Calculated properties

Within LAK on r2SCAN geometries, an O atom (bonded to 4 In at 2.05 to 2.32 Å) in a-In-Zn-O (cation ratio In:Zn = 5:1) (defect-free, quenched sample 4) (remark: such values missed their lab check; a learned potential made the glass) is found to have a ¹⁷O NMR quadrupolar coupling parameter C_Q of -2.68 MHz. An O atom (bonded to 3 In at 2.05 to 2.15 Å) in a-In-Ga-O (cation ratio In:Ga = 2:1) (defect-free, quenched sample 6) was studied in LAK on r2SCAN geometries (remark: such values missed their lab check; a learned potential made the glass), where its ¹⁷O NMR quadrupolar coupling parameter C_Q equals 4.28 MHz. Within HISS, interstitial O in amorphous In-Ga-Zn oxide (In:Ga:Zn = 5:1:6) (at a site where it rests at charge 0 as a peroxide ion, with O bonded to Zn at 1.97 Å, Zn at 1.99 Å, and O bonded to In at 2.15 Å, In at 2.24 Å) (remark: a learned potential made the glass; not checked against measurements, and a related check on crystals missed; a single hole may be bound too weakly; one site in one model; includes a lasting rearrangement of the glass; a lower form of another sort isn't counted) is found to have a defect correlation energy U_eff of -1.74 eV. Within r2SCAN, a Zn atom (bonded to 4 O; 3.52 Å from the defect) at an O vacancy holding one H (charge +1; as H on metal; the missing O was bonded to 4 Zn; nearest metals Zn at 1.8 Å, Zn at 1.8 Å, Zn at 2.0 Å, Zn at 2.4 Å and Zn at 3.1 Å) in a-In-Zn-O (cation ratio In:Zn = 1:2) (remark: not checked against measurements; a learned potential made the glass; without the cell's charged background, about 0.2 eV higher per unit of positive charge; with the core hole its sign may differ) is found to have a Zn 1s BE shift (initial state only) vs. mean Zn BE of the defect-free film of 0.27 eV and an initial-state ΔBE(Zn 1s) vs. the same atom without the defect of 0.04 eV.